HSE06 gives V2In intermetallic (space group I4/mmm, tetragonal) a Debye temperature from elastic constants of 467.2 K.
PET-MAD-S 1.6 (machine-learned potential) predicts that ordered Sn0.3Si0.7 (space group Imm2, orthorhombic) has a Debye temperature from elastic constants of 362.0 K.
PBEsol gives ordered Cs0.5Rb0.25K0.25Cl (space group P2/m, monoclinic) a Debye temperature from elastic constants of 159.3 K.
HSE06 gives ordered In0.5Al1.5NP (space group P3m1, trigonal) a Debye temperature from elastic constants of 502.9 K.
LDA gives MgY2SnO6 (space group R-3) a Debye temperature from elastic constants of 487.2 K.
PBEsol gives SrCaPtCu intermetallic (space group F-43m, cubic) a Debye temperature from elastic constants of 210.1 K.
PBEsol predicts that MgPt2Al intermetallic (space group I4/mmm, tetragonal) has a Debye temperature from elastic constants of 319.0 K.
PBEsol gives RuPt3 intermetallic (space group Pmmm, orthorhombic) a Debye temperature from elastic constants of 346.4 K.
PBEsol predicts that TiNiP (titanium nickel phosphide) (space group P-6m2, hexagonal) has a Debye temperature from elastic constants of 551.5 K.
LDA predicts that Pb4GeSn3 (space group Cmm2) has a Debye temperature from elastic constants of 164.5 K.
PBEsol predicts that ordered K0.5Na0.5CaFBr2 (space group Amm2, orthorhombic) has a Debye temperature from elastic constants of 202.5 K.
Experimentally, GeO2 (amorphous) has a Debye temperature of 309 K (low-temperature limit). r2SCAN predicts that germanium dioxide (GeO2) (space group Ama2, orthorhombic) has a Debye temperature from elastic constants of 322.3 K.